Formula; Symmetry; Case; Theory; Isotropic surface stress f (tensile positive) [N/m]
BaPd₅(101̄1) slab; #191; terminated by half a layer of Pd over Pd and BaPd₂; r²SCAN; 1.2